Calculated properties

* Ba3MgO (space group Pm-3m): r2SCAN+rVV10 net magnetization 0.00 μ_B/atom
* thallium titanium oxide (Tl$_2$Ti$_2$O$_7$) (space group Fd$\bar{3}$m): r²SCAN modulus of rigidity 41 GPa, Young's modulus of elasticity 114 GPa
* MnIn15Te8S16 (space group Cm): PBEsol (remark: the magnetic order is undecided) net magnetization 0.10 μ_B/atom
* yttrium vanadium boride (YVB$_4$) (space group Pbam): r2SCAN+rVV10 heat of formation -0.78 eV per atom